Calculated properties

tetragonal TiPbO3 (P4mm), interstitial Li | HSE06 + a hydrogenic model with r²SCAN's band mass (remark: a lower state may be missing; the host's gap is unsure; this method missed its lab check) | transition level above valence band (+1/0): 3.10 eV | transition level below conduction band (+1/0): 0.01 eV
ligand-exchange pathway from GaF3 + GeH4 to GaHF2 + GeH3F in the gas phase | ωB97M-V//ωB97X-D3(BJ) (remark: not checked against measurements) | activation enthalpy at 298 K (from separated reactants, singlet path): 22.4 kJ/mol
threefold-coordinated C atom with one dangling bond and three Si neighbours, near the interface between SiO2 and the polar (0001) and (000-1) faces of 4H-SiC (model no. 3), 0.7 Å into the 4H-SiC from interface 2, the C face, (000-1), of 4H-SiC against SiO2, total charge +1, reaction: C-H → bare C + H in a nearby bond | hybrid DFT (HSE06) (remark: one path at one site in one model; the bonds that change differ from those named; this method missed its lab check) | forward barrier: 3.17 eV
N on O's site near the interface of amorphous HfO2 on amorphous InGaZn4O7, 6.5 Å into the amorphous InGaZn4O7 from interface 2, at a site bonded to 1 Ga + 1 In + 2 Zn | hybrid DFT (HSE06) (remark: one site in one model; a metastable level; the glass itself may hold the carrier; includes a wider rearrangement of the stack; not converged with the cell's size; this method missed its lab check) | transition level above valence band of amorphous InGaZn4O7 (+2/+1): 2.08 eV | transition level below conduction band of amorphous InGaZn4O7 (+2/+1): 0.39 eV | transition level above valence band of amorphous HfO2 (+2/+1): 2.12 eV | transition level below conduction band of amorphous HfO2 (+2/+1): 3.44 eV | transition level above valence band of amorphous InGaZn4O7 (+1/0): 1.66 eV | transition level below conduction band of amorphous InGaZn4O7 (+1/0): 0.81 eV
gaseous Mg(OH)(OiPr), name: hydroxo(isopropoxo)magnesium | G0W0@ωB97X-D3(BJ)//ωB97X-D3(BJ) (remark: not checked against measurements) | binding energy of occupied level 2 (counted from the highest, with levels of like energy grouped): 11.0 eV | binding energy of occupied level 3 (counted from the highest, with levels of like energy grouped): 12.6 eV | binding energy of occupied level 4 (counted from the highest, with levels of like energy grouped): 13.3 eV | binding energy of occupied level 5 (counted from the highest, with levels of like energy grouped): 13.6 eV | binding energy of occupied level 6 (counted from the highest, with levels of like energy grouped): 14.5 eV | binding energy of occupied level 7 (counted from the highest, with levels of like energy grouped): 15.1 eV
monoclinic HfO2, F-Nb pair (F_i–Nb_Hf), charge -2, spin 1, about C1 symmetry, nucleus: Nb with 7 O at 2.07 to 2.33 Å, part of the defect and with the most spin | DD-PBE0 on HSE06 geometries (remark: transition-metal guests' couplings missed their lab check; much of the isotropic part may be the PAW potential's error; the PAW potential put a test molecule's isotropic part far off; the orbital term is left out, and may be large) | isotropic ⁹³Nb hyperfine coupling a: -225 MHz
hexagonal TaN (P-6m2), Cl bound to the Ta vacancy, Cl with 6 N and 7 Ta neighbors | DFT (r2SCAN) (remark: rough, from a coarse k-mesh) | relaxation volume: 4.2 Å³
beta-Ga2O3 (C2/m), interstitial Ni, q = +2, S = 2/2, n_def = 1×10²⁰ cm⁻³, without phonon–carrier scattering, orientational average | HSE06 (partly with r²SCAN force constants) + T-matrix and Boltzmann transport (remark: the same calculation in r2SCAN missed its lab check on dopants that give free carriers; the defect's scattering is probably a little low; leaves out scattering by the defect's spin or reorientation; probably a little high, from the phonon mesh) | reduction of the lattice thermal conductivity at 300 K: 24 % | added thermal resistivity at 300 K: 19 m K/kW
a shorted capacitor of polar (Pca21) HfO2 (001) between Ti-ended TiN(111) electrodes, 8 cation planes thick, rock-salt TiN strained to fit the film, abrupt single-domain model, polarization counted from cubic fluorite, with 1/2 O removed for each outermost cation at its top interface, polarized toward the top interface | spin-polarized r²SCAN+rVV10 on geometries relaxed without spin (remark: not checked against measurements; includes any change in the interface's reconstruction) | energy change from the stoichiometric interface (relative to O2 at 0 K, uncorrected): 5.71 eV per O removed
reaction Cu(hfac)2* + O* → Cu(hfac)* + CF3C(O)2CHC(CF3)O* on Cu(111), hfac: hexafluoroacetylacetonate | RPBE//rev-vdW-DF2 (remark: this method puts whole depositions too far uphill) | reaction energy (each species adsorbed separately): 0.17 eV
m-ZrO2, Nb on the Zr site, charge 0, spin 1/2, about C1 symmetry, nucleus: Zr with 7 O at 2.04 to 2.28 Å, 3.32 Å from the atom with the most spin | r²SCAN on HSE06 geometries | net spin on the atom (in its Voronoi cell): 0.001 electrons
beta-Si3N4, vacancy-Ti pair (v_N–Ti_Si), global-minimum configuration found for each charge state | hybrid DFT (HSE06) (remark: not checked against measurements) | relaxation volume (charge -1, Fermi level at the valence band top): 3.1 Å³ | relaxation volume (charge -1, Fermi level at the conduction band bottom): 0.9 Å³ | slope of the formation energy with tensile biaxial strain in the (001) plane (charge -1, Fermi level at the valence band top): -64 meV/% | slope of the formation energy with tensile strain under uniaxial stress along [100] (charge -1, Fermi level at the valence band top, minimum over orientations): -88 meV/% | slope of the formation energy with tensile strain under uniaxial stress along [100] (charge -1, Fermi level at the valence band top, maximum over orientations): 23 meV/%